CuZnF4 in C2/c by r2SCAN+U -> largest sphere-integrated spin magnetic moment 0.80 Bohr magnetons, energy by which the best altermagnetic configuration is favored over the best non-altermagnetic one -1.2 meV per magnetic atom